Computed values

B3 ZnO, Ni(Zn) defect, substitution level 1/27 by hybrid DFT (HSE06) → calculated HOMO-LUMO energy gap ΔEHL 1.381 eV, cell spin magnetic moment 2 Bohr magnetons, largest on-site spin moment 1.721 Bohr magnetons
Fe3Pd5 [P4/mmm] by EAM (force field) (remark: without LO-TO splitting) → ω_max(Γ) 242 cm^-1
ordered Mg0.75Zn0.25O(010) surface [Cm], film thickness 4.9 Å by DFT (PBEsol) → electron affinity (EA) 3.0 eV
CmAs, (001)-oriented slab, t ≈ 12 Å, Er replacing the outermost Cm atoms by hybrid DFT (HSE06) → electronic density of states near the Fermi level (within about 0.2 eV) 0.028 states/eV per atom, spin polarisation of the electronic states near the Fermi level 89.64 %, largest on-site spin moment 6.827 Bohr magnetons
Ca3STe2(10-10) surface [P63/mmc], film thickness 3.7 Å by optPBE-vdW (remark: doubtful: it includes the strain energy of another functional's geometry) → surface energy γ 0.7 J m⁻²
MnFe4Co(11-20) surface [P3m1], film thickness 4.9 Å by DFT (PBEsol) (remark: doubtful) → average nearest-neighbor distance 2.305 Å, slab thickness d between the centres of the outermost atoms 4.081 Å, shortest interatomic distance d_min 2.260 Å
D024 ZrPt3 by SG4 → electronic density of states near the Fermi level (within about 0.4 eV) 0.225 states/eV per atom
SnGe3Si2N8 [R-3m], Si(Ge)⁰ defect, cell size N_atoms = 56 by DFT (r2SCAN) → mean outward relaxation of the nearest neighbours around the defect -0.071 Å, displacement d_max of the most displaced host atom 0.073 Å
AuCu2Zn [Pmm2], (110) surface, 10.8 Å film by DFT (r2SCAN) → calculated Eg 0.0 eV
Sc3In2AlN6 [Pmm2], Ti(Sc) defect (site 2 of 3), substitution level 1/12 by DFT (r2SCAN) (remark: doubtful: the moment doesn't fit the electron count, so bands are partly filled on this k-mesh) → cell spin magnetic moment 0.704 Bohr magnetons, largest on-site spin moment 0.293 Bohr magnetons
NbCo4Ag [F-43m] by PBEsol+DMFT → largest screened d-shell local moment in the paramagnetic phase 0.508 Bohr magnetons, highest instantaneous on-site magnetic moment of the d electrons 1.771 Bohr magnetons
Ti3SnO8 [P2] by SevenNet-0 (machine-learned potential) → mixing energy relative to TiO2 and SnO2 in the Pbcn structure 14.14 meV atom⁻¹
Nb2WMo2S10 [Cm], nanosheet, 1L by r²SCAN+D3(BJ) → cleavage energy Ecl 0.5 J m⁻²
BaIrGa2 [R-3m] by PET-OMat-S (machine-learned potential) → atomic volume 24 Å³ per atom
SnPt3S2Se6, nanosheet by hybrid DFT (HSE06) (remark: doubtful) → electron affinity (EA) 4.5 eV
BaAg2VS4 [I222], neutral Ag vacancy, 32-atom cell by PBEsol+DMFT → largest screened d-shell local moment in the paramagnetic phase 1.088 Bohr magnetons, highest instantaneous on-site magnetic moment of the d electrons 1.936 Bohr magnetons
BaYAgS2Se [Cmcm], Sb(Se) defect, substitution level 1/6 by DFT (r2SCAN) → unit-cell edge length a 4.147 Å, unit-cell parameter b 14.19 Å, unit cell dimension c 10.70 Å, doped-site bond distance d_avg, averaged over the 6 nearest neighbours 3.004 Å, volume change per atom 1.849 %
NbWCrMn [F-43m] by WC → electronic density of states near the Fermi level (within about 0.4 eV) 0.613 states/eV per atom
CaNiSi2 [P63/mmc] by SevenNet-0 (machine-learned potential) → minimum optical phonon frequency ω_min at the Γ point (imaginary modes negative) 62.78 cm^-1
HgSbP [P3m1] by hybrid DFT (HSE06) → electronic density of states near the Fermi level (within about 0.2 eV) 0.248 states/eV per atom, ⟨vF⟩ 10.75 10⁵ m/s
Ta2WMoSe8 [P-6m2], Sb substituting for Se (site 2 of 4), 1 in 32 by optB88-vdW → electronic density of states near the Fermi level (within about 0.4 eV) 0.476 states/eV per atom
ScVAu4 [P4/mmm], (110) surface, 9.7 Å film by hybrid DFT (HSE06) → calculated Eg 0.0 eV
monoclinic HfO2(110) surface, film thickness 7.2 Å by DFT (r2SCAN) → electron affinity (EA) 1.8 eV; vs expt.: HfO2 (phase not stated): electron affinity 2.5 eV
CrGe2F6 [P-1], sheet, 2 layers by r²SCAN+rVV10 → electron affinity (EA) 2.5 eV